Calculated properties

Within GGA-PBE, Pd3CoSe2Te2 (P3m1) (+1.2% biaxial strain in the (0001) plane) is found to have a strain component in the direction normal to (0001) of -1.364 %. Within GGA-PBEsol, Mg2ZnO3 (P-3m1) (+0.75% biaxial strain in the (0001) plane) is found to have a strain component in the direction normal to (0001) of -0.402 %.